First-principles data

When tetragonal Ti8Re (I4/mmm, tetragonal) is calculated with hybrid DFT (HSE06), the density of electronic states g(E) within roughly 0.2 eV on either side of the Fermi level is 1.249 states/eV per atom.
When tetragonal CoPt7 (I4/mmm, tetragonal) (+1.6% biaxial strain in the (001) plane, other dimensions held) is calculated with DFT-PBEsol, the density of electronic states g(E) within roughly 0.2 eV on either side of the Fermi level is 1.439 states/eV per atom, the spin polarization near the Fermi level is -24.52 %, the maximum local spin moment is 2.072 μ_B and the direction-averaged in-plane stress σ_ip (positive for tension) is 8.861 GPa.
We ran vdW-DF-cx on cubic RhPt3 (Pm-3m, cubic) and found that its density of electronic states g(E) within roughly 0.2 eV on either side of the Fermi level is 1.791 states/eV per atom and its ⟨v_F⟩ is 3.505 10⁵ m/s.
We ran BEEF-vdW on MgCdHg2Te4 (I-4m2) and found that its density of electronic states g(E) within roughly 0.2 eV on either side of the Fermi level is 0.473 states/eV per atom.
When Nb2PtAl3 (R-3m) is calculated with HSEsol+SOC, the density of electronic states g(E) within roughly 0.2 eV on either side of the Fermi level is 0.384 states/eV per atom.
We ran DFT-PBEsol on cubic ErZrCo2 (Fm-3m, cubic) and found that its density of electronic states g(E) within roughly 0.2 eV on either side of the Fermi level is 1.935 states/eV per atom, its ⟨v_F⟩ is 1.338 10⁵ m/s, its spin polarization near the Fermi level is -65.65 %, its isotropic shear modulus μ (Hill approximation) is 47.76 GPa, its VRH-averaged elastic modulus E is 126.6 GPa and its maximum local spin moment is 2.604 μ_B.
When rhombohedral Ti5Si (R32, rhombohedral) (at 5 GPa) is calculated with rSCAN, the density of electronic states g(E) within roughly 0.2 eV on either side of the Fermi level is 0.796 states/eV per atom.
We ran PBEsol+SOC on hexagonal Mn3N (P6322, hexagonal) and found that its density of electronic states g(E) within roughly 0.2 eV on either side of the Fermi level is 1.267 states/eV per atom, its maximum local spin moment is 0.861 μ_B and its largest absolute orbital contribution to an atom's magnetic moment is 0.008 μ_B.
We ran MS1 on tetragonal Co2PtPd (P4/nmm, tetragonal) and found that its density of electronic states g(E) within roughly 0.2 eV on either side of the Fermi level is 0.596 states/eV per atom, its spin polarization near the Fermi level is -37.35 % and its maximum local spin moment is 2.097 μ_B.
When orthorhombic Hf3SiC (Cmcm, orthorhombic) (-2.4% biaxial strain in the (001) plane, other dimensions held) is calculated with DFT (r2SCAN), the density of electronic states g(E) within roughly 0.2 eV on either side of the Fermi level is 0.475 states/eV per atom, the total energy per atom referenced to zero strain is 25.00 meV per atom and the direction-averaged in-plane stress σ_ip (positive for tension) is -10.74 GPa.
When NaCl-type cadmium(II) telluride (+1.6% uniaxial strain along [001]) is calculated with SCAN, the density of electronic states g(E) within roughly 0.2 eV on either side of the Fermi level is 0.431 states/eV per atom and the ⟨v_F⟩ is 5.298 10⁵ m/s.
When cubic CaFe3O4 (Pm-3m, cubic) (spins 120° order) is calculated with DFT (r2SCAN), the density of electronic states g(E) within roughly 0.2 eV on either side of the Fermi level is 0.473 states/eV per atom, the maximum local spin moment is 3.481 μ_B and the total energy with respect to the ferromagnetically initialised state is 103.5 meV per Fe atom.
When A15 Ta3Sn (at 6 GPa) is calculated with LAK, the density of electronic states g(E) within roughly 0.2 eV on either side of the Fermi level is 0.982 states/eV per atom.
When trigonal Sn2S3Te (P3m1, trigonal) (-1.5% uniaxial strain along [1-100]) is calculated with rMS-RPBEl, the density of electronic states g(E) within roughly 0.2 eV on either side of the Fermi level is 0.254 states/eV per atom.
We ran DFT (r2SCAN) on rhombohedral IrCo2CuAl4 (R-3m, rhombohedral) and found that its density of electronic states g(E) within roughly 0.2 eV on either side of the Fermi level is 0.604 states/eV per atom.
We ran DFT (r2SCAN) on hexagonal Ti5W (P6/mmm, hexagonal) and found that its density of electronic states g(E) within roughly 0.2 eV on either side of the Fermi level is 0.979 states/eV per atom.
We ran DFT (LDA) on hexagonal CrS (chromous sulfide) (P63/mmc, hexagonal) and found that its density of electronic states g(E) within roughly 0.2 eV on either side of the Fermi level is 1.261 states/eV per atom, its ⟨v_F⟩ is 1.846 10⁵ m/s, its maximum local spin moment is 1.321 μ_B, its magnetocrystalline anisotropy K per atom (K > 0 for an easy axis) is 0.041 meV per atom, its E_MCA/V (easy axis positive) is 0.533 MJ/m³ and its orbital magnetic moment μ_L of the most magnetic species is -0.042 μ_B. In experiments on CrS (monoclinic, C2/c), the ordered moment is 3.4 μB (for Cr, neutron diffraction).
We ran PBEsol+SOC on Au3Mg4 (I4/mmm) (+2.4% biaxial strain in the (110) plane) and found that its density of electronic states g(E) within roughly 0.2 eV on either side of the Fermi level is 0.330 states/eV per atom.
When monoclinic VHg (P21/m, monoclinic) is calculated with WC (remark: doubtful), the density of electronic states g(E) within roughly 0.2 eV on either side of the Fermi level is 1.028 states/eV per atom.
We ran DFT (r2SCAN) on tetragonal MnCu4ZnAlGa (P4/mmm, tetragonal) and found that its density of electronic states g(E) within roughly 0.2 eV on either side of the Fermi level is 0.305 states/eV per atom, its spin polarization near the Fermi level is -15.98 % and its maximum local spin moment is 3.691 μ_B.
When Mg2Ag3PdAl4 (P1) (+1.6% uniaxial strain along [100]) is calculated with rMS-RPBEl, the density of electronic states g(E) within roughly 0.2 eV on either side of the Fermi level is 0.283 states/eV per atom.
When trigonal Rh3Zn2Sb (P-3m1, trigonal) (-0.8% uniaxial strain along [11-20]) is calculated with DFT (LDA), the density of electronic states g(E) within roughly 0.2 eV on either side of the Fermi level is 0.466 states/eV per atom and the applied uniaxial stress (σ > 0 for tension) is -0.454 GPa.
When tetragonal YCr2Ge2 (I4/mmm, tetragonal) is calculated with AM05, the density of electronic states g(E) within roughly 0.2 eV on either side of the Fermi level is 0.521 states/eV per atom and the maximum local spin moment is 2.463 μ_B.
We ran LAK on CrFeH (Pmma) (+0.75% biaxial strain in the (100) plane) and found that its density of electronic states g(E) within roughly 0.2 eV on either side of the Fermi level is 0.717 states/eV per atom.
We ran DFT-PBEsol on Y3Te2S2 (C2/m) and found that its density of electronic states g(E) within roughly 0.2 eV on either side of the Fermi level is 0.383 states/eV per atom.
When monoclinic Co2Nb3Ge4 (C2/m, monoclinic) is calculated with DFT-PBEsol, the density of electronic states g(E) within roughly 0.2 eV on either side of the Fermi level is 0.661 states/eV per atom, the spin polarization near the Fermi level is -5.65 % and the maximum local spin moment is 0.387 μ_B.
When rhombohedral In2CoNiSn2 (R3m, rhombohedral) (+0.8% biaxial strain in the (11-20) plane) is calculated with DFT-PBEsol, the density of electronic states g(E) within roughly 0.2 eV on either side of the Fermi level is 0.577 states/eV per atom, the total energy per atom referenced to zero strain is 1.140 meV per atom and the direction-averaged in-plane stress σ_ip (positive for tension) is 1.266 GPa.
We ran DFT-PBEsol on hexagonal Ti4GeC2Se (P-6m2, hexagonal) and found that its density of electronic states g(E) within roughly 0.2 eV on either side of the Fermi level is 0.396 states/eV per atom.
When tetragonal Fe4IrPdGe2 (P-4m2, tetragonal) is calculated with rVV10, the density of electronic states g(E) within roughly 0.2 eV on either side of the Fermi level is 0.610 states/eV per atom, the spin polarization near the Fermi level is -43.57 % and the maximum local spin moment is 2.627 μ_B.
When tetragonal NdPd2Sn2 (I4/mmm, tetragonal) is calculated with PBEsol+SOC, the density of electronic states g(E) within roughly 0.2 eV on either side of the Fermi level is 1.661 states/eV per atom, the maximum local spin moment is 3.127 μ_B and the largest absolute orbital contribution to an atom's magnetic moment is 2.768 μ_B.
We ran SCAN+rVV10 on NbBAsO (P4/nmm) and found that its density of electronic states g(E) within roughly 0.2 eV on either side of the Fermi level is 0.417 states/eV per atom.
We ran DFT (LDA) on tetragonal CsHfSb (P4/nmm, tetragonal) and found that its density of electronic states g(E) within roughly 0.2 eV on either side of the Fermi level is 1.081 states/eV per atom.